DFT results

Ti3RhZn2 [P4mm] was studied in r²SCAN, where its electronic DOS in a window of about ±0.4 eV centered on the Fermi energy equals 0.656 states/eV per atom.

Sc3Pd4Ag [R-3m] was studied in GAM, where its electronic DOS in a window of about ±0.4 eV centered on the Fermi energy equals 0.670 states/eV per atom.